r²SCAN+rVV10 predicts that (001)-oriented polar orthorhombic Hf0.5Zr0.5O2 (space group Pca2_1) between short-circuited (110)-oriented molybdenum electrodes (8 cation planes thick, ordered alloy, bcc Mo strained to fit the film, abrupt single-domain model, polarization counted from cubic fluorite, with 1 O added for each outermost cation at its top interface, polarized toward the top interface, at the interface that the polarization points away from) (remark: not checked against measurements) has an areal number density of film O to electrode Mo contacts of 18.9 per nm², a shortest contact distance between film O and electrode Mo atoms of 2.07 angstrom, a ⟨d⟩ of O(film)–Mo(electrode) contacts of 2.19 angstrom, an areal number density of film Zr to electrode Mo contacts of 13.9 per nm², a shortest contact distance between film Zr and electrode Mo atoms of 2.94 angstrom and a ⟨d⟩ of Zr(film)–Mo(electrode) contacts of 3.41 angstrom.